Relaxed structures from a DFT study of a Ge dangling bond (backed by three Ge) near the interface of HfO2 on Ge(001)

They can include metastable forms and reference structures, such as a clean host or a free molecule. Learned potentials proposed many of the starting structures, and made any amorphous part.

A reaction's end (Ge88H6Hf37O87), relaxed in HSE06:
218
Lattice="11.3521 0 0 0 11.3521 0 -0.0988 -0.4446 27.7928" pbc="T T T"
Ge 8.169 5.507 0.549
Ge 5.866 7.917 0.526
Ge 11.102 8.698 0.539
Ge 0.336 2.394 0.553
Ge 2.64 0.013 0.689
Ge 4.909 3.153 0.75
Ge 3.208 4.99 0.683
Ge 8.81 11.219 0.66
Ge 7.06 9.772 1.734
Ge 9.778 7 1.766
Ge 4.174 6.864 1.949
Ge 6.878 4.014 1.956
Ge 1.39 4.08 1.996
Ge 1.291 9.853 2.039
Ge 4.105 1.326 2.099
Ge 10.048 1.343 2.1
Ge 11.233 5.58 3.221
Ge 8.436 2.709 3.347
Ge 2.765 8.369 3.31
Ge 8.44 8.408 3.293
Ge 5.643 11.189 3.255
Ge 5.616 5.534 3.429
Ge 2.683 2.665 3.536
Ge 11.334 11.23 3.554
Ge 7.045 1.237 4.728
Ge 9.848 4.189 4.736
Ge 1.328 6.943 4.7
Ge 4.211 9.803 4.723
Ge 4.177 4.118 4.817
Ge 7.033 7.008 4.772
Ge 9.834 9.781 4.798
Ge 1.341 1.296 4.98
Ge 5.636 2.684 6.154
Ge 11.239 2.778 6.238
Ge 2.75 5.564 6.159
Ge 8.458 5.606 6.185
Ge 5.611 8.414 6.185
Ge 11.29 8.36 6.152
Ge 2.836 11.208 6.239
Ge 8.441 11.226 6.189
Ge 4.253 1.306 7.633
Ge 9.828 1.319 7.611
Ge 7.031 4.144 7.56
Ge 1.361 4.187 7.621
Ge 4.158 6.989 7.57
Ge 9.887 6.997 7.628
Ge 1.355 9.778 7.575
Ge 7.04 9.83 7.613
Ge 5.667 -0.104 9.049
Ge 11.29 -0.124 8.962
Ge 2.809 2.757 9.001
Ge 8.45 2.776 9.012
Ge 5.59 5.565 8.958
Ge 11.31 5.598 9.044
Ge 2.75 8.382 9.011
Ge 8.49 8.457 9.034
Ge 1.359 1.306 10.334
Ge 7.021 7.001 10.338
Ge 7.084 1.351 10.444
Ge 9.91 4.16 10.43
Ge 4.191 9.808 10.369
Ge 4.196 4.2 10.455
Ge 1.328 7.032 10.496
Ge 9.919 9.874 10.499
Ge 2.774 -0.1 11.721
Ge 8.49 5.667 11.747
Ge -0.016 2.683 11.798
Ge 5.645 2.757 11.825
Ge 5.589 8.378 11.763
Ge 8.574 0.037 11.903
Ge 2.703 5.572 11.886
Ge -0.023 8.48 11.988
Ge 4.112 1.358 13.125
Ge 7.233 4.101 13.133
Ge 7.023 9.918 13.052
Ge 4.147 6.989 13.247
Ge 1.277 4.129 13.277
Ge 9.865 7.007 13.334
Ge 1.463 9.964 13.341
Ge 10.047 1.371 13.446
Ge 5.861 5.67 14.296
Ge 5.475 -0.157 14.4
Ge 10.783 5.102 14.518
Ge 8.175 8.38 14.516
Ge 2.643 2.596 14.626
Ge 9.075 3.318 14.592
Ge 3.149 8.757 14.632
O 6.759 7.239 14.685
Ge 0.349 0.18 14.93
O 4.355 10.029 15.206
H 6.285 0.509 15.53
O 1.575 1.415 15.572
O 3.799 3.243 15.708
H 11.234 5.368 15.943
O 5.808 5.281 16.017
O 2.55 8.537 16.244
O 8.018 8.849 16.224
O 8.653 3.071 16.286
O 2.952 5.79 16.266
O 10.965 10.832 16.323
O 8.438 5.975 16.673
Hf 6.591 7.16 16.837
O -0.057 7.965 17.059
O 4.96 8.116 17.157
O 4.263 0.619 17.322
Hf 4.014 4.512 17.329
Hf 1.792 6.954 17.428
O 8.045 0.584 17.53
O 5.779 3.087 17.489
Hf 7.492 4.224 17.492
Hf 4.02 9.851 17.502
O 2.063 10.647 17.603
Hf 6.149 1.165 17.93
O 2.323 3.313 17.9
O 0.25 5.667 17.899
Hf 2.355 1.257 17.966
Hf 0.225 9.767 18.055
Hf 8.147 9.9 18.125
Hf 9.814 6.805 18.188
O 6.085 10.338 18.154
O 5.846 5.68 18.345
O 7.612 7.776 18.5
Hf 9.697 1.618 18.626
O 0.458 1.317 18.674
O 2.832 5.662 18.797
O 9.867 10.948 18.777
O 1.804 8.349 18.923
O 8.045 2.815 19.015
O 10.474 3.546 18.985
O 8.315 5.329 18.97
O 9.849 8.703 18.96
Hf 1.003 4.235 19.152
O 3.955 9.885 19.522
O 5.732 1.009 19.833
O 2.852 1.118 19.908
Hf 6.784 6.5 19.916
O 4.232 3.76 19.955
O 10.212 6.249 20.103
O 7.762 10.217 20.092
O 0.56 10.316 20.084
Hf 9.141 4.185 20.468
O 5.998 8.221 20.534
Hf 5.728 10.287 20.51
O 10.039 1.405 20.694
Hf 2.416 9.139 20.726
O 1.207 2.942 20.761
Hf 3.401 5.461 20.791
Hf 0.88 0.922 20.924
O 1.305 5.449 20.869
Hf 9.669 10.202 20.862
Hf 4.461 2.11 20.96
O 7.848 5.528 21.33
O 3.375 7.405 21.279
O 5.372 5.812 21.449
O 10.494 4.487 21.922
Hf 10.922 6.693 21.922
O 9.506 8.463 21.885
O 8.171 3.127 22.045
O 0.902 8.298 22.029
O 4.222 9.614 21.992
O 2.007 10.852 22.061
O 5.461 0.359 22.211
O 8.405 -0.038 22.305
O 10.881 -0.326 22.364
Hf 5.149 7.794 22.385
O 3.216 1.782 22.491
Hf 0.964 3.989 22.524
O 3.017 4.456 22.53
O 5.35 3.162 22.633
Hf 6.786 4.556 22.738
Hf 9.386 1.614 22.802
O 6.76 9.188 22.813
O 0.29 2.003 23.018
Hf 3.678 -0.091 23.326
O 9.546 6.445 23.441
O 6.729 6.703 23.367
Hf 0.702 9.751 23.428
O 0.802 5.867 23.477
Hf 6.842 -0.28 23.7
Hf 8.407 8.18 23.675
Hf 3.707 3.272 23.979
O 2.602 9.709 24.195
O 7.69 1.5 24.316
O 4.611 7.573 24.339
O 10.434 8.928 24.433
O 9.725 3.494 24.541
O 1.659 3.654 24.58
O 7.317 4.656 24.715
O 5.081 10.675 24.692
O 10.013 0.97 24.752
O 2.864 1.389 24.843
O 4.764 4.754 24.874
O 8.157 9.942 24.853
Hf 0.836 1.663 24.994
O 0.562 -0.389 25.177
Hf 9.338 5.435 25.152
Hf 6.027 6.346 25.278
Hf 1.446 5.73 25.408
O 8.068 7.073 25.487
H 6.837 3.626 25.615
Hf 9.94 10.463 25.625
Hf 3.635 8.839 25.653
O 2.22 7.497 25.835
H 6.29 2.143 25.851
Hf 8.877 2.308 25.869
O 11.023 5.826 26.124
O 6.795 2.83 26.295
O 11.005 2.291 26.705
O 5.233 7.817 26.69
O 2.494 4.803 26.892
O 8.672 0.414 26.974
O 8.826 4.241 26.981
H 4.812 2.091 27.149
H 0.387 7.865 27.064
O 3.346 9.986 27.279
O 6.704 6.043 27.63
O 9.928 9.618 27.626
O 1.461 0.799 27.737

A reaction's end (Ge88H6Hf37O87), relaxed in HSE06:
218
Lattice="11.3521 0 0 0 11.3521 0 -0.0988 -0.4446 27.7928" pbc="T T T"
Ge 11.068 8.863 0.419
Ge 0.475 2.49 0.473
Ge 8.174 5.583 0.523
Ge 5.874 8.013 0.498
Ge 2.704 0.04 0.637
Ge 3.352 5.074 0.632
Ge 8.767 0.03 0.68
Ge 5.229 3.325 0.77
Ge 9.845 7.08 1.67
Ge 7.116 9.831 1.733
Ge 4.261 1.394 1.931
Ge 1.532 4.138 1.947
Ge 10.133 1.473 2.027
Ge 4.232 6.955 1.958
Ge 1.308 9.923 1.979
Ge 7.03 4.2 2.136
Ge 11.325 5.65 3.141
Ge 5.707 11.254 3.219
Ge 2.786 8.449 3.281
Ge 8.512 8.456 3.256
Ge 2.85 2.73 3.445
Ge 8.564 2.788 3.387
Ge 0.029 -0.026 3.495
Ge 5.664 5.679 3.5
Ge 7.111 1.301 4.705
Ge 9.964 4.283 4.729
Ge 1.375 7.008 4.675
Ge 4.255 9.884 4.691
Ge 4.25 4.185 4.821
Ge 7.12 7.118 4.801
Ge 9.896 9.855 4.756
Ge 1.452 1.371 4.893
Ge 5.708 2.745 6.147
Ge 2.793 5.622 6.144
Ge -0.013 8.428 6.128
Ge 2.887 -0.076 6.214
Ge 8.495 -0.072 6.168
Ge -0.001 2.841 6.198
Ge 8.533 5.673 6.179
Ge 5.663 8.508 6.18
Ge 4.212 7.051 7.549
Ge 4.306 1.367 7.618
Ge 9.904 1.381 7.567
Ge 1.422 4.246 7.624
Ge 7.101 4.203 7.551
Ge 9.943 7.069 7.623
Ge 1.407 9.841 7.556
Ge 7.09 9.906 7.617
Ge -0.019 -0.071 8.947
Ge 5.639 5.617 8.944
Ge 2.863 2.808 9
Ge 8.514 2.82 8.994
Ge -0.001 5.651 9.037
Ge 2.794 8.434 8.996
Ge 8.53 8.511 9.032
Ge 5.705 -0.043 9.051
Ge 1.399 1.356 10.327
Ge 7.061 7.049 10.336
Ge 7.13 1.404 10.438
Ge 9.952 4.208 10.428
Ge 4.226 9.858 10.368
Ge 4.247 4.248 10.454
Ge 1.367 7.082 10.489
Ge 9.957 9.928 10.495
Ge 2.793 -0.062 11.726
Ge 0.019 2.724 11.798
Ge 5.685 2.797 11.834
Ge 8.517 5.699 11.75
Ge 5.622 8.42 11.761
Ge 8.597 0.075 11.905
Ge 2.737 5.611 11.877
Ge 0.001 8.518 11.986
Ge 4.138 1.388 13.13
Ge 7.047 9.956 13.065
Ge 7.267 4.137 13.155
Ge 4.176 7.026 13.238
Ge 1.307 4.173 13.279
Ge 9.883 7.044 13.338
Ge 1.477 9.996 13.35
Ge 10.065 1.412 13.443
Ge 5.87 5.694 14.306
Ge 5.484 -0.135 14.419
Ge 10.811 5.142 14.524
Ge 8.178 8.401 14.532
Ge 2.649 2.616 14.63
Ge 9.109 3.351 14.622
Ge 3.169 8.784 14.629
O 6.756 7.268 14.7
Ge 0.322 0.19 14.943
O 4.377 10.038 15.225
H 6.29 0.54 15.546
O 1.564 1.428 15.569
O 3.776 3.195 15.775
H 11.264 5.414 15.947
O 5.801 5.292 16.024
O 2.551 8.539 16.226
O 8.006 8.862 16.239
O 8.702 3.081 16.323
O 2.948 5.772 16.282
O 10.914 10.889 16.354
O 8.425 5.99 16.684
Hf 6.563 7.173 16.853
O -0.058 7.99 17.053
O 4.918 8.096 17.199
O 4.231 0.627 17.323
Hf 3.992 4.496 17.375
Hf 1.79 6.973 17.416
O 8.024 0.593 17.516
O 5.786 3.083 17.48
Hf 7.486 4.237 17.5
Hf 3.999 9.845 17.542
O 2.035 10.649 17.575
Hf 6.12 1.154 17.93
Hf 2.323 1.272 17.867
O 2.245 3.329 17.896
O 0.235 5.703 17.902
Hf 0.196 9.779 18.07
Hf 8.115 9.912 18.125
O 6.054 10.342 18.095
Hf 9.801 6.812 18.193
O 5.844 5.673 18.36
O 7.578 7.783 18.514
O 0.424 1.274 18.646
Hf 9.665 1.649 18.569
O 2.799 5.684 18.797
O 10.46 3.574 18.941
O 1.801 8.36 18.92
O 9.805 8.727 18.902
O 9.79 10.993 18.888
O 8.027 2.822 19.021
O 8.317 5.331 18.985
Hf 0.971 4.271 19.161
O 3.92 9.908 19.567
O 5.688 0.992 19.835
O 2.795 1.125 19.838
O 4.179 3.76 19.829
Hf 6.775 6.505 19.927
O 10.206 6.273 20.128
O 7.671 10.192 20.093
O 0.551 10.29 20.075
Hf 9.134 4.153 20.477
O 5.917 8.203 20.525
Hf 5.681 10.273 20.592
O 10.039 1.588 20.672
Hf 0.859 0.913 20.788
O 1.186 2.937 20.762
Hf 3.398 5.469 20.771
Hf 2.356 9.133 20.76
Hf 4.385 2.119 20.879
O 1.289 5.464 20.887
Hf 9.514 10.262 20.924
O 7.837 5.508 21.34
O 3.316 7.39 21.307
O 5.356 5.82 21.442
O 10.49 4.427 21.945
Hf 10.923 6.697 21.946
O 9.441 8.509 21.912
O 4.103 9.572 22.049
O 8.133 3.107 22.07
O 0.823 8.367 22.12
O 1.936 10.881 22.055
O 5.398 0.31 22.22
O 10.797 -0.165 22.309
O 8.299 0.096 22.279
O 5.345 3.171 22.433
Hf 5.114 7.782 22.402
O 3.199 1.768 22.479
Hf 1.021 3.988 22.53
O 3.061 4.404 22.453
Hf 6.74 4.549 22.726
Hf 9.52 1.754 22.76
O 6.699 9.213 22.751
O 0.255 2.111 23.219
Hf 3.61 -0.109 23.311
O 6.721 6.69 23.396
O 0.802 5.845 23.468
O 9.556 6.451 23.459
Hf 0.543 9.888 23.455
Hf 6.797 -0.206 23.74
Hf 8.345 8.161 23.695
Hf 3.849 3.221 23.917
O 4.562 7.509 24.338
O 10.269 9.096 24.447
O 2.356 9.927 24.366
O 9.467 3.29 24.51
O 8.851 0.9 24.567
O 1.834 3.717 24.558
O 4.947 10.425 24.623
O 6.414 1.643 24.657
O 7.32 4.477 24.706
O 4.845 4.758 24.719
O 3.042 1.442 24.912
O 7.887 9.812 24.933
O 0.103 0.001 25.04
Hf 1.068 1.808 25.116
Hf 9.338 5.303 25.109
Hf 6.022 6.309 25.301
Hf 1.471 5.759 25.398
O 8.069 6.926 25.491
Hf 7.927 2.506 25.609
Hf 3.644 8.897 25.567
Hf 9.598 10.661 25.587
O 2.159 7.555 25.733
O 11.016 5.704 26.092
H 5.55 1.966 26.36
O -0.011 2.552 26.649
O 5.216 7.829 26.655
O 2.666 4.935 26.844
O 8.593 4.175 26.943
H 0.303 8.035 26.91
O 8.462 0.567 27.008
O 6.014 2.54 26.996
H 5.446 -0.42 27.196
H 6.108 -0.082 27.274
O 3.395 9.937 27.278
O 1.539 0.805 27.633
O 9.851 9.784 27.579
O 6.661 6.08 27.656
